crystal  space group  system  functional  remark  result
wet-etch step in which aqueous F⁻ breaks the Ge-Si bond of the SiGe cluster model Ge(SiH3)(OH)2-SiH3  -  3 additional explicit H₂O, etchant at 1 mol L⁻¹, alternative pathway (direct, no adduct) rather than the lowest found  PBE0-D3(BJ)/SMD//B3LYP-D4  this method missed its lab check; ωB97M-V's barriers for Ge and SiGe are far above those from measured etch rates  overall free-energy barrier ΔG‡ (25 °C, largest climb from the reactants or any earlier minimum) 121.7 kJ/mol
Al(acac)I* → Al(acac)* + I* on the Al/Sc-terminated Al3Sc(111) surface  -  acac: acetylacetonate  rev-vdW-DF2  this method missed its lab check  activation energy (Ea) relative to the adsorbed reactant state 0.32 eV
amorphous In-Ga-Zn oxide (In:Ga:Zn = 1:2:1)  -  nearest metal to an H on metal at an O vacancy holding one H (charge -1; with two electrons trapped on metals)  LAK ΔSCF on r2SCAN geometries  not checked against measurements; a learned potential made the glass; some sites may ionize in a larger cell; some sites aren't minima in HSE06; some sites include a lasting rearrangement of the glass; most sites are probably less stable than at charge +1  1σ scatter in ΔEB(Ga 2p) over 8 sites where the atom is Ga 0.17 eV
gas-phase dissociative electron attachment e⁻ + GeF4(SMe2) → GeF3(SMe2)⁻ (as loosely held pieces) + F  -  -  B2GP-PLYP-D3(BJ)//ωB97X-D3(BJ)  not checked against measurements  0 K thermochemical limit for the reaction 1.61 eV
amorphous Al2O3 with 7.2 OH per nm²  -  reaction O-H* + Mo(NMe2)4 → O-Mo(NMe2)3* + HNMe2 (Mo(NMe2)4 = tetrakis(dimethylamido)molybdenum) at a full inhibitor layer of bis(dimethylamino)dimethylsilane (bound by SiMe2(NMe2)2 + H* → SiC4H12N* + C2H7N; 1.8 per nm²), less one molecule per cell,, 1.11 nm² cell  r2SCAN+rVV10  an unconfirmed saddle; one patch of a glass that a learned potential made; the slab has a lower form  Bader charge on the reacting Mo atom in the transition state 1.89 e; Bader charge on the reacting N atom in the transition state -1.16 e
monoclinic ZrO2(010) between TiN(001) electrodes with 5.5 more O per nm²  -  N atom (bonded to 6 Ti at 2.10 to 2.20 Å; 2.9 Å from the defect's centre; 4.3 Å into the electrode from the electrode's outer plane) at O on N's site (4.3 Å into the electrode from the electrode's outer plane) in a stack  PBEsol ΔSCF on r2SCAN geometries  atoms' shifts narrowly missed their lab check; one small model of the interface  N 1s binding energy shift with respect to the same atom without the defect -0.04 eV; N 1s ΔBE, initial-state part (with defect minus without, same atom) -0.05 eV; final-state (screening) contribution to the N 1s binding energy shift relative to the same atom in the defect-free structure 0.01 eV
H interstitial in amorphous In-Zn-O (In:Zn = 1:2)  -  model 4 (156 atoms/cell), Fermi level at EC, reservoir ½H2  hybrid DFT (HSE06)  a learned potential made the glass; not checked against measurements  defect formation energy at the lowest-energy site, q = +1 -1.29 eV; formation energy at the most stable site in charge state -1 (hydride only at charge -1) 0.98 eV
monoclinic hafnium oxide  -  Hf vacancy, charge -1, spin 1/2, about C1 symmetry, nucleus: Hf with 7 O at 2.05 to 2.24 Å, 5.77 Å from the atom with the most spin  DD-PBE0 on HSE06 geometries  the state is in doubt  integrated spin magnetization in the atom's Voronoi volume 0.000 electrons
amorphous phase of In-Ga-Zn-O with 1:3:6 cation stoichiometry  -  Ga atom (neighbours O at 1.85, 1.86 and 1.86 Å; nearest metal Zn at 2.72 Å; 1.78 Å from the defect) with the most spin in its sphere at an O vacancy (charge +1; the missing O was bonded to 1 Ga and 2 Zn; nearest metals Zn at 1.6 Å, Ga at 1.8 Å, Zn at 2.4 Å, Zn at 2.6 Å and Ga at 2.8 Å)  HSE06 on r2SCAN geometries  a learned potential made the glass; this form is never the stable one in HSE06  site-projected s spin magnetisation (PAW sphere) 0.094 electrons; p-orbital spin population in the atom's PAW sphere 0.117 electrons; d-orbital spin population in the atom's PAW sphere 0.009 electrons
alpha-quartz SiO2  P3221  P on Si's site, in its lowest form at each charge  hybrid DFT (HSE06)  not checked against measurements  (+/-) thermodynamic transition level above the valence band edge 5.87 eV; ∂(ε(+1/-1) − E_VBM)/∂P 66 meV/GPa; pressure coefficient of EC − ε(+1/-1) 40 meV/GPa
zinc-blende SiC (3C, F-43m) containing 4.5×10²⁰ Al atoms/cm³ in place of 0.926% of the Si atoms  -  periodically doped with neutral impurities, r2SCAN cell parameters from before doping, excluding SOC  LAK on r2SCAN geometries  the same calculation in HSE06 missed its lab check  theoretical bandgap shift upon doping, measured between the host-like band edges -0.026 eV
silicon  -  complex formed by a substitutional Zn impurity and a substitutional Zn impurity, charge -1, spin 1/2, about C2h symmetry, nucleus: Si with 4 Si at 2.33 to 2.36 Å, 2.33 Å from the atom with the most spin, mean of 4 alike  hybrid DFT (HSE06)  probably depends on the cell's size; the isotropic part lacks core polarization  smallest-magnitude principal value of the ²⁹Si hyperfine tensor 1.76 MHz; intermediate-magnitude principal value of the ²⁹Si hyperfine tensor 3.77 MHz; largest-magnitude principal value of the ²⁹Si hyperfine tensor 4.38 MHz
gas-phase dissociative ionization e⁻ + HfF3(NMe2) → HfF2(NMe2)⁺ + F + 2 e⁻  -  -  r2SCAN-D4//ωB97X-D3(BJ)  not checked against measurements  0 K thermochemical limit for the reaction 13.69 eV
SiH2CH3 adsorbed on the W (110) facet  -  -  r2SCAN+rVV10//rev-vdW-DF2  the same calculation in rev-vdW-DF2 missed its lab check  ΔEf (vs. CH4(g), SiH4(g), H2(g)) -2.58 eV
reaction Mo(Cp)* → Mo* + (Cp)* on Mo(110)  -  -  rev-vdW-DF2  this method puts whole depositions too far uphill  reaction energy E_rxn, non-interacting separate adsorbates -0.03 eV
H absorbed interstitially just under the Si-terminated CoSi2(111) surface  -  2.0 H nm⁻², minimum-energy site for 2.58 Å ≤ depth ≤ 5.16 Å  rev-vdW-DF2  -  height of H relative to the top atomic plane of the clean surface -4.72 Å; nearest-neighbor H–Co distance 1.47 Å; QTAIM charge of H -0.25 e
Rh(PF3)3 adsorbed on Si-terminated MnP-type RhSi(011) (axes b < a < c)  -  -  rev-vdW-DF2  this method missed its lab check  formation energy referenced to solid Rh and gas-phase HF, PH3 and H2 -7.90 eV
non-crystalline Si2N2O  -  reaction Si-O + H2O → Si-OH + H-O of one molecule with one Si-O bond, TS structure, for one Si–O bond (1.63 Å, Si–O–Si angle 122°) chosen for a low-lying TS, with 3 O and 1 N around the attacked Si and 2 Si around the leaving O  r2SCAN+rVV10  a learned potential made the glass; the attacked bond doesn't fully break  wavenumber of the imaginary mode with the remaining glass immobilised 1044 cm^-1; interatomic distance from the attacked Si center to the leaving-group O 1.84 Å; Si–O distance (attacked atom to the molecule's O) 1.77 Å; distance between the O of the molecule and the transferred H 1.22 Å; O(leaving)–H(transferred) distance 1.22 Å
gas-phase reaction TiF4(thf) → TiF4 + THF  -  thf: tetrahydrofuran  a collision-limit estimate on PBE0-D3(BJ)  not checked against measurements  common logarithm of an upper bound on the high-pressure-limit rate constant in s⁻¹ at 200 °C 11.1; common logarithm of an upper bound on the high-pressure-limit rate constant in s⁻¹ at 300 °C 12.3; common logarithm of an upper bound on the high-pressure-limit rate constant in s⁻¹ at 400 °C 13.1
SiClF3* dissociation to SiF3* + Cl* on Ni-terminated δ-Ni2Si(100) (cell axes ordered b < a < c)  -  -  r2SCAN+rVV10//rev-vdW-DF2  not checked against measurements  reaction energy E_rxn, non-interacting separate adsorbates -0.96 eV
a-GaZnO (Ga:Zn = 2:1)  -  O atom (bonded to 3 Ga; 3.89 Å from the defect) at interstitial H (charge -1; as a hydroxyl; nearest metals Ga at 2.5 Å, Ga at 2.5 Å, Zn at 2.9 Å, Ga at 3.0 Å and Ga at 3.2 Å)  DFT (r2SCAN)  such values missed their lab check; a learned potential made the glass; metals trap two of the electrons, and in HSE06 such forms are almost never as stable as charge +1; includes a lasting rearrangement of the glass  ¹⁷O C_Q 4.91 MHz; EFG asymmetry parameter η 0.41
aqueous cleavage of the Si-Br bond of Si(SiH3)3-Br (a cluster model of silicon after a halogen's etch) by HO2⁻ (keeping its O-O bond)  -  1 M etchant, 3 more waters treated explicitly, associative channel  ωB97M-V/C-PCM//B3LYP-D4  this method missed its lab check  reactant-complex free energy at 25 °C, referenced to the free reactants 27.5 kJ/mol; G(adduct intermediate) − G(separated reactants) at 25 °C -14.6 kJ/mol; Gibbs free energy of TS2 (Si–Br bond cleavage with H transfer) relative to the separated reactants at 25 °C -4.8 kJ/mol; free energy of the product complex with respect to the isolated reactants at 25 °C -87.3 kJ/mol
gas-phase dissociative electron attachment e⁻ + MgEt2 → MgEt + C2H5⁻  -  -  PBE0-D3(BJ)//ωB97X-D3(BJ)  not checked against measurements  0 K thermochemical limit for the reaction 2.54 eV
SrZrO3 perovskite  -  biaxially strained (001) film, ε = -2%, space group P21/m  r2SCAN+rVV10  not checked against measurements  fraction of O character at the top of the valence band 0.95; Zr character of the CBM 0.84; Sr character of the CBM 0.09; O character of the CBM 0.07